Within OFR2, platinum (Pt) (+3% uniaxial strain parallel to [001]) is found to have a ρ<sub>0λ</sub> within the basal plane of 3.551 10⁻¹⁶ Ω m², a ρλ along the c-axis of 3.654 10⁻¹⁶ Ω m², an elastic strain energy of 6.322 meV/atom and a longitudinal stress in uniaxial tension (+) or compression (−) of 4.712 GPa.
CuNi<sub>2</sub>Mo [P4/mmm, no. 123] was studied in PBEsol, where its ρ<sub>0λ</sub> within the basal plane equals 8.290 10⁻¹⁶ Ω m², its ρλ along the c-axis equals 9.192 10⁻¹⁶ Ω m², its ν<sub>VRH</sub> equals 0.331, its longitudinal sound speed in the polycrystalline material equals 5.876 km s⁻¹, its polycrystalline shear wave velocity equals 2.954 km s⁻¹ and its Debye temperature from elastic constants equals 433.4 K.
VCuAl2 [P4/mmm] was studied in r²SCAN, where its ρ<sub>0λ</sub> within the basal plane equals 17.90 10⁻¹⁶ Ω m² and its ρλ along the c-axis equals 14.62 10⁻¹⁶ Ω m².
Within PBEsol, AlCuIr<sub>2</sub> [P4mm, no. 99] (in the Ag<sub>2</sub>CuAl lattice) is found to have a ρ<sub>0λ</sub> within the basal plane of 7.122 10⁻¹⁶ Ω m² and a ρλ along the c-axis of 37.45 10⁻¹⁶ Ω m².
Within optB86b-vdW, wolfram (W) (+1% [111] uniaxial strain, lateral dimensions fixed) is found to have a ρ<sub>0λ</sub> within the basal plane of 8.230 10⁻¹⁶ Ω m², a ρλ along the c-axis of 8.235 10⁻¹⁶ Ω m², an elastic strain energy of 2.337 meV/atom and a longitudinal stress in uniaxial tension (+) or compression (−) of 4.739 GPa.
Within PBEsol, CuAg<sub>2</sub>Mo [I4/mmm, no. 139] (in the MoRh<sub>2</sub>Cu lattice) is found to have a ρ<sub>0λ</sub> within the basal plane of 12.15 10⁻¹⁶ Ω m² and a ρλ along the c-axis of 12.44 10⁻¹⁶ Ω m².
Within r²SCAN, Ga<sub>2</sub>C [P-3m1, no. 164] is found to have a ρ<sub>0λ</sub> within the basal plane of 15.91 10⁻¹⁶ Ω m² and a ρλ along the c-axis of 12.85 10⁻¹⁶ Ω m².
Hf<sub>2</sub>MgC [R-3m, no. 166] was studied in PBEsol, where its ρ<sub>0λ</sub> within the basal plane equals 15.64 10⁻¹⁶ Ω m², its ρλ along the c-axis equals 31.88 10⁻¹⁶ Ω m², its ν<sub>VRH</sub> equals 0.332, its longitudinal sound speed in the polycrystalline material equals 4.061 km s⁻¹, its polycrystalline shear wave velocity equals 2.037 km s⁻¹ and its Debye temperature from elastic constants equals 261.2 K.
hexagonal close-packed titanium was studied in LDA, where its ρ<sub>0λ</sub> within the basal plane equals 12.23 10⁻¹⁶ Ω m² and its ρλ along the c-axis equals 9.784 10⁻¹⁶ Ω m².
Within r²SCAN, SnPt<sub>2</sub> [I4/mmm, no. 139] is found to have a ρ<sub>0λ</sub> within the basal plane of 10.99 10⁻¹⁶ Ω m² and a ρλ along the c-axis of 7.815 10⁻¹⁶ Ω m².
InPdHf<sub>2</sub> [P4/mmm, no. 123] (in the Hf<sub>2</sub>CuIn lattice) was studied in r²SCAN, where its ρ<sub>0λ</sub> within the basal plane equals 10.85 10⁻¹⁶ Ω m² and its ρλ along the c-axis equals 12.74 10⁻¹⁶ Ω m².
Within PBEsol, ZnZrSc [P4/nmm, no. 129] is found to have a ρ<sub>0λ</sub> within the basal plane of 13.33 10⁻¹⁶ Ω m², a ρλ along the c-axis of 29.60 10⁻¹⁶ Ω m², a ν<sub>VRH</sub> of 0.286, a longitudinal sound speed in the polycrystalline material of 5.007 km s⁻¹, a polycrystalline shear wave velocity of 2.740 km s⁻¹ and a Debye temperature from elastic constants of 336.2 K.
ordered Zr<sub>0.5</sub>Hf<sub>0.5</sub>N [R-3m, no. 166] was studied in r²SCAN, where its ρ<sub>0λ</sub> within the basal plane equals 7.327 10⁻¹⁶ Ω m² and its ρλ along the c-axis equals 8.965 10⁻¹⁶ Ω m².
MgRh2AgB [P4/mmm] was studied in PBEsol, where its ρ<sub>0λ</sub> within the basal plane equals 57.01 10⁻¹⁶ Ω m², its ρλ along the c-axis equals 43.55 10⁻¹⁶ Ω m², its ν<sub>VRH</sub> equals 0.325, its longitudinal sound speed in the polycrystalline material equals 5.535 km s⁻¹, its polycrystalline shear wave velocity equals 2.816 km s⁻¹ and its Debye temperature from elastic constants equals 389.6 K.
Within PBEsol, CuPd<sub>2</sub>Ta [I4/mmm, no. 139] is found to have a ρ<sub>0λ</sub> within the basal plane of 20.23 10⁻¹⁶ Ω m², a ρλ along the c-axis of 22.49 10⁻¹⁶ Ω m² and a ν<sub>VRH</sub> of 0.340.
Within PBEsol, BaLaCu2Ge2 [P-3m1] is found to have a ρ<sub>0λ</sub> within the basal plane of 16.21 10⁻¹⁶ Ω m², a ρλ along the c-axis of 84.60 10⁻¹⁶ Ω m², a ν<sub>VRH</sub> of 0.305, a longitudinal sound speed in the polycrystalline material of 3.997 km s⁻¹, a polycrystalline shear wave velocity of 2.117 km s⁻¹ and a Debye temperature from elastic constants of 247.1 K.
hcp Cd [P63/mmc] (at 6 GPa) was studied in optB86b-vdW (remark: doubtful: the k-mesh, or the interpolation on it, may be too coarse), where its ρ<sub>0λ</sub> within the basal plane equals 10.59 10⁻¹⁶ Ω m² and its ρλ along the c-axis equals 7.274 10⁻¹⁶ Ω m².
Within r²SCAN, Sc<sub>3</sub>C [R-3m, no. 166] is found to have a ρ<sub>0λ</sub> within the basal plane of 12.65 10⁻¹⁶ Ω m² and a ρλ along the c-axis of 24.60 10⁻¹⁶ Ω m².
Within r²SCAN, CaMgLi [I4mm] is found to have a ρ<sub>0λ</sub> within the basal plane of 13.43 10⁻¹⁶ Ω m² and a ρλ along the c-axis of 13.04 10⁻¹⁶ Ω m².
AgPt [P-3m1, no. 164] was studied in r²SCAN, where its ρ<sub>0λ</sub> within the basal plane equals 6.997 10⁻¹⁶ Ω m² and its ρλ along the c-axis equals 16.23 10⁻¹⁶ Ω m².
Within PBEsol, AlTa [P4/nmm, no. 129] is found to have a ρ<sub>0λ</sub> within the basal plane of 9.501 10⁻¹⁶ Ω m² and a ρλ along the c-axis of 11.97 10⁻¹⁶ Ω m².
Within PBEsol, Mo<sub>2</sub>Si [P-3m1, no. 164] is found to have a ρ<sub>0λ</sub> within the basal plane of 8.316 10⁻¹⁶ Ω m² and a ρλ along the c-axis of 5.649 10⁻¹⁶ Ω m².
HfZrGe2 [R-3m] (on the lattice of HfTiGe2) was studied in PBEsol, where its ρ<sub>0λ</sub> within the basal plane equals 37.28 10⁻¹⁶ Ω m² and its ρλ along the c-axis equals 26.87 10⁻¹⁶ Ω m².
CuLa<sub>2</sub>Ba [P4mm, no. 99] (in the BaLa<sub>2</sub>Ag lattice) was studied in r²SCAN, where its ρ<sub>0λ</sub> within the basal plane equals 14.96 10⁻¹⁶ Ω m² and its ρλ along the c-axis equals 19.82 10⁻¹⁶ Ω m².
Pd<sub>2</sub>YP<sub>2</sub> [P4/mmm, no. 123] was studied in PBEsol, where its ρ<sub>0λ</sub> within the basal plane equals 15.00 10⁻¹⁶ Ω m², its ρλ along the c-axis equals 7.145 10⁻¹⁶ Ω m², its ν<sub>VRH</sub> equals 0.366, its longitudinal sound speed in the polycrystalline material equals 5.138 km s⁻¹, its polycrystalline shear wave velocity equals 2.360 km s⁻¹ and its Debye temperature from elastic constants equals 313.1 K.
PtPd<sub>3</sub> [I4/mmm, no. 139] was studied in PBEsol, where its ρ<sub>0λ</sub> within the basal plane equals 4.236 10⁻¹⁶ Ω m² and its ρλ along the c-axis equals 4.606 10⁻¹⁶ Ω m².
PdZrSi<sub>2</sub> [R-3m, no. 166] was studied in SG4, where its ρ<sub>0λ</sub> within the basal plane equals 22.29 10⁻¹⁶ Ω m² and its ρλ along the c-axis equals 18.74 10⁻¹⁶ Ω m².
Sc<sub>2</sub>SbTe [P-6m2, no. 187] (in the Sc<sub>2</sub>SbSe lattice) was studied in r²SCAN, where its ρ<sub>0λ</sub> within the basal plane equals 23.15 10⁻¹⁶ Ω m² and its ρλ along the c-axis equals 16.66 10⁻¹⁶ Ω m².
Within PBEsol, tungsten(IV) oxide (WO<sub>2</sub>) [Fm-3m, no. 225] (biaxially strained by -0.5% in the (001) plane) is found to have a ρ<sub>0λ</sub> within the basal plane of 5.680 10⁻¹⁶ Ω m², a ρλ along the c-axis of 5.911 10⁻¹⁶ Ω m², an elastic strain energy of -0.003 meV/atom and an average in-plane stress (tensile positive) of 0.003 GPa.
Within r2SCAN+D3(BJ)-ATM, copper (Cu) (+1% uniaxial strain parallel to [001]) is found to have a ρ<sub>0λ</sub> within the basal plane of 6.534 10⁻¹⁶ Ω m², a ρλ along the c-axis of 6.510 10⁻¹⁶ Ω m², an elastic strain energy of 0.220 meV/atom and a longitudinal stress in uniaxial tension (+) or compression (−) of 0.715 GPa.
Sn<sub>2</sub>GaAg [P4/mmm, no. 123] was studied in PBEsol, where its ρ<sub>0λ</sub> within the basal plane equals 7.889 10⁻¹⁶ Ω m² and its ρλ along the c-axis equals 14.56 10⁻¹⁶ Ω m².
Within PBEsol, PdPt [I4<sub>1</sub>/amd, no. 141] is found to have a ρ<sub>0λ</sub> within the basal plane of 4.239 10⁻¹⁶ Ω m², a ρλ along the c-axis of 4.897 10⁻¹⁶ Ω m² and a total energy with respect to the CuPt structure type of 14.05 meV/atom.